Calculated properties

| compound | system | functional | remark | result |
|---|---|---|---|---|
| O interstitial (O_i) near the interface, m-HfO2(001) on a-SiO2 | 2.1 Å into the monoclinic HfO2 from interface 1, bonded to 1 O at charge +2, bonded to 1 Hf + 2 Si at charge -2 | TASK | one site in one model; includes a wider rearrangement of the stack; the defect moves or rebonds away from this site; not converged with the cell's size; its depth differs with its charge; the same calculation in HSE06 missed its lab check | spacing of the (q/q−1) and (q+1/q) charge transition levels, U_eff = ε(q/q−1) − ε(q+1/q), at q = +1 -2.61 eV; spacing of the (q/q−1) and (q+1/q) charge transition levels, U_eff = ε(q/q−1) − ε(q+1/q), at q = 0 2.25 eV |
| interstitial O in amorphous In-Ga-Zn oxide (In:Ga:Zn = 4:1:1) | at a site where it rests at charge 0 as a peroxide ion, with O bonded to Ga at 2.00 Å, In at 2.26 Å, Zn at 2.30 Å, and O bonded to Zn at 1.99 Å, Ga at 2.03 Å, In at 2.28 Å | HSE06 | a learned potential made the glass; not checked against measurements, and a related check on crystals missed; a single hole may be bound too weakly; one site in one model; includes a lasting rearrangement of the glass | effective Hubbard correlation energy U of the defect 0.18 eV |
| gallium vacancy near the interface of SiO2 with the two polar faces of Al0.25Ga0.75N | 5.8 Å deep in Al0.25Ga0.75N, measured from interface 1 (metal-polar (0001) face of Al0.25Ga0.75N against SiO2), 4 N neighbours | HSE06 | one site in one model; the defect moves or rebonds away from this site; not converged with the cell's size; an unsure charge correction; this method missed its lab check | spacing of the (q/q−1) and (q+1/q) charge transition levels, U_eff = ε(q/q−1) − ε(q+1/q), at q = +3 0.56 eV |
| Cu on Ga's site near the interface of amorphous Al2O3 on amorphous InGaZnO4 | 0.5 Å into the amorphous InGaZnO4 from interface 2, at a site bonded to 5 O | TASK | one site in one model | spacing of the (q/q−1) and (q+1/q) charge transition levels, U_eff = ε(q/q−1) − ε(q+1/q), at q = -1 1.44 eV |
| V_As near the In0.5Ga0.5As/InP(001) interface, with the In0.5Ga0.5As pseudomorphic | 9.6 angstroms inside the In0.5Ga0.5As from interface 2, at a site with 2 Ga and 2 In bonds | HISS | one site in one model; the same calculation in HSE06 missed its lab check | spacing of the (q/q−1) and (q+1/q) charge transition levels, U_eff = ε(q/q−1) − ε(q+1/q), at q = +2 -0.57 eV; spacing of the (q/q−1) and (q+1/q) charge transition levels, U_eff = ε(q/q−1) − ε(q+1/q), at q = +1 1.37 eV |
| interstitial O near the interface of Al2O3 on Al0.25Ga0.75N(0001) | 0.9 Å into the amorphous Al2O3 from interface 1, the Ga face, (0001), of Al0.25Ga0.75N against Al2O3, bonded to 3 Al at charge +1, bonded to 3 Al at charge -2 | HSE06 | one site in one model; the defect moves or rebonds away from this site; this method missed its lab check | spacing of the (q/q−1) and (q+1/q) charge transition levels, U_eff = ε(q/q−1) − ε(q+1/q), at q = -1 -0.57 eV |
| C on Si's site near the interface of Al2O3 on 4H-SiC(0001) | 1.0 Å into the 4H-SiC from interface 1, the Si face, (0001), of 4H-SiC against Al2O3, at a site bonded to 3 C + 1 O | TASK | one site in one model; includes a wider rearrangement of the stack; the same calculation in HSE06 missed its lab check | spacing of the (q/q−1) and (q+1/q) charge transition levels, U_eff = ε(q/q−1) − ε(q+1/q), at q = +1 0.60 eV; spacing of the (q/q−1) and (q+1/q) charge transition levels, U_eff = ε(q/q−1) − ε(q+1/q), at q = 0 3.61 eV |
| vacant Si site near the interface between a SiO2 overlayer and Si0.75Ge0.25(001) constrained to the in-plane lattice of Si | 0.9 angstroms inside the Si0.75Ge0.25 from interface 1, at a site with 2 O and 2 Si bonds | HSE06 | one site in one model; the defect moves or rebonds away from this site; includes a wider rearrangement of the stack; its rebonding leaves an atom further out short of a bond; not converged with the cell's size; this method missed its lab check | spacing of the (q/q−1) and (q+1/q) charge transition levels, U_eff = ε(q/q−1) − ε(q+1/q), at q = -1 0.42 eV |
| Si on C's site near the interface of nitrided SiO2 on the polar faces of 4H-SiC | 3.8 Å into the 4H-SiC from interface 1, the Si face, (0001), of 4H-SiC against nitrided SiO2, at a site bonded to 4 Si | HSE06 | one site in one model; this method missed its lab check | spacing of the (q/q−1) and (q+1/q) charge transition levels, U_eff = ε(q/q−1) − ε(q+1/q), at q = +1 0.57 eV |
| Zn_Hf near the a-HfO2/a-InGa3Zn2O8 interface | 5.6 Å from interface 2 in a-HfO2, coordinated by 7 O | r2SCAN | one site in one model; includes a wider rearrangement of the stack; involves a charge at which the stack's own anions bond to each other; not converged with the cell's size; the same calculation in HSE06 missed its lab check | spacing of the (q/q−1) and (q+1/q) charge transition levels, U_eff = ε(q/q−1) − ε(q+1/q), at q = +1 -0.28 eV; spacing of the (q/q−1) and (q+1/q) charge transition levels, U_eff = ε(q/q−1) − ε(q+1/q), at q = 0 0.58 eV; spacing of the (q/q−1) and (q+1/q) charge transition levels, U_eff = ε(q/q−1) − ε(q+1/q), at q = -1 -0.01 eV |
| Au on Si's site near the interface of pseudomorphic Si0.75Ge0.25 on Si(001) | 2.0 Å deep on the Si side of interface 1, 4 Si bonds at the site | HISS | one site in one model | spacing of the (q/q−1) and (q+1/q) charge transition levels, U_eff = ε(q/q−1) − ε(q+1/q), at q = +1 0.42 eV; spacing of the (q/q−1) and (q+1/q) charge transition levels, U_eff = ε(q/q−1) − ε(q+1/q), at q = 0 0.42 eV; spacing of the (q/q−1) and (q+1/q) charge transition levels, U_eff = ε(q/q−1) − ε(q+1/q), at q = -1 0.57 eV |
| a Ga vacancy near the interface of Si3N4 on the polar faces of Al0.25Ga0.75N | 3.2 Å into the Al0.25Ga0.75N from interface 1, the metal face, (0001), of Al0.25Ga0.75N against Si3N4, at a site bonded to 4 N | HSE06 | one site in one model; this method missed its lab check | spacing of the (q/q−1) and (q+1/q) charge transition levels, U_eff = ε(q/q−1) − ε(q+1/q), at q = -1 0.31 eV; spacing of the (q/q−1) and (q+1/q) charge transition levels, U_eff = ε(q/q−1) − ε(q+1/q), at q = -2 0.46 eV |
| interstitial H near the interface of SiO2 on relaxed Si0.25Ge0.75(001) | 8.6 Å deep in Si0.25Ge0.75 (interface 1), coordination 1 Ge + 1 Si in charge state +1, 1 Si in charge state -1 | HSE06 | one site in one model; this method missed its lab check | spacing of the (q/q−1) and (q+1/q) charge transition levels, U_eff = ε(q/q−1) − ε(q+1/q), at q = 0 -0.49 eV |
| tungsten vacancy close to the a-HfO2/ML-WS2 interface | z = 3.1 Å into the ML WS2 from interface 2, site with 6 S nearest neighbours | HSE06+D3(BJ) | one site in one model; includes a wider rearrangement of the stack; the carrier is trapped on other atoms nearby; not converged with the cell's size; this method missed its lab check | spacing of the (q/q−1) and (q+1/q) charge transition levels, U_eff = ε(q/q−1) − ε(q+1/q), at q = +2 0.29 eV |
| interstitial Si near the interface of Si4O5N2 on Si(001) | 1.6 Å into the Si from interface 1, bonded to 1 N + 1 O + 1 Si at charge +2, bonded to 2 Si at charge -1 | TASK | one site in one model; the defect moves or rebonds away from this site; its depth differs with its charge; the same calculation in HSE06 missed its lab check | spacing of the (q/q−1) and (q+1/q) charge transition levels, U_eff = ε(q/q−1) − ε(q+1/q), at q = +1 -1.29 eV; spacing of the (q/q−1) and (q+1/q) charge transition levels, U_eff = ε(q/q−1) − ε(q+1/q), at q = 0 3.07 eV |
| interstitial H near the Ge(001)/GeO2 interface | 2.5 Å deep in the Ge from interface 2, bonds to 1 O at charge +1 vs. 1 Ge at charge -1 | HISS | one site in one model; includes a wider rearrangement of the stack; not converged with the cell's size; its depth differs with its charge; the same calculation in HSE06 missed its lab check | spacing of the (q/q−1) and (q+1/q) charge transition levels, U_eff = ε(q/q−1) − ε(q+1/q), at q = 0 -0.29 eV |